First-principles data

Bi2S3 (R-3m)
functional: r2SCAN+D4
magnetization M: 0.00 μB/atom

G-phase MnAl12
functional: r2SCAN meta-GGA
magnetization M: 0.00 μB/atom

AgCSO3F3 (R-3)
functional: r2SCAN+rVV10
magnetization M: 0.00 μB/atom

Co2Ni5Si (P4/mmm)
functional: r2SCAN meta-GGA
magnetization M: 0.76 μB/atom

PbCdTeO6 (P-31c)
functional: r2SCAN+rVV10
magnetization M: 0.00 μB/atom

Ti8ON4 (P-4m2)
functional: r2SCAN meta-GGA
magnetization M: 0.00 μB/atom

PbNiO3 (P63/mmc)
functional: r2SCAN+U
magnetization M: 0.00 μB/atom

Mg3Zn5Pt4O16 (Cm)
functional: HSE06 hybrid DFT
magnetization M: 0.00 μB/atom

Ca2Ir3Ge5 (Ibam)
functional: r2SCAN meta-GGA
magnetization M: 0.00 μB/atom

Sr8MgAl3Nb4O24 (Pm-3m)
functional: r2SCAN meta-GGA
magnetization M: 0.00 μB/atom

ThRh2In (P63/mmc)
functional: r2SCAN meta-GGA
magnetization M: 0.00 μB/atom

NiPt2PbSb2 (P6_3/mmc)
functional: r2SCAN meta-GGA
magnetization M: 0.00 μB/atom

Ba3GeO (P42/nmc)
functional: r2SCAN+rVV10
magnetization M: 0.00 μB/atom

MgZr3C2N2 (R-3m)
functional: r2SCAN meta-GGA
magnetization M: 0.00 μB/atom

Ag3TaTe4 (Pm)
functional: r2SCAN meta-GGA
magnetization M: 0.00 μB/atom

Ni5ZnTe2 (I4/mmm)
functional: r2SCAN meta-GGA
remark: the magnetic order is undecided
magnetization M: 0.00 μB/atom

Zr6SiSb2 (P-62m)
functional: r2SCAN meta-GGA
magnetization M: 0.00 μB/atom

In2Sn2Te3 (R-3m)
functional: r2SCAN+rVV10
magnetization M: 0.00 μB/atom

Ru3Pt (Pmma)
functional: r2SCAN meta-GGA
magnetization M: 0.00 μB/atom

RaSnAs2 (I4/mcm)
functional: r2SCAN+rVV10
magnetization M: 0.00 μB/atom

LaBe3H9 (C222_1)
functional: r2SCAN meta-GGA
magnetization M: 0.00 μB/atom

KSc2B2O2 (R-3m)
functional: r2SCAN+rVV10
magnetization M: 0.00 μB/atom

LiSn4Se8 (C2/m)
functional: r2SCAN meta-GGA
magnetization M: 0.00 μB/atom

Sc2Al2Te5 (P6_3/mmc)
functional: r2SCAN+D4
magnetization M: 0.00 μB/atom

Zr5Si2C2N6 (R-3m)
functional: r2SCAN meta-GGA
magnetization M: 0.00 μB/atom

Lu2TiO5 (Cmcm)
functional: HSE06 hybrid DFT
magnetization M: 0.00 μB/atom

Zr3Mn3Sn2Si (P-62m)
functional: r2SCAN meta-GGA
magnetization M: 0.96 μB/atom

LiCu4O5 (I4/m)
functional: DFT (PBEsol)
magnetization M: 0.00 μB/atom

Ba3La2Bi3 (P63/mcm)
functional: r2SCAN+rVV10
magnetization M: 0.00 μB/atom

KNa11Rh6F36 (P1)
functional: r2SCAN meta-GGA
remark: the magnetic order is undecided
magnetization M: 0.04 μB/atom

Fe8Co16Sn7B (Fm-3m)
functional: r2SCAN meta-GGA
magnetization M: 1.47 μB/atom

Co5Ni2Pt5 (P4/mmm)
functional: r2SCAN meta-GGA
magnetization M: 1.13 μB/atom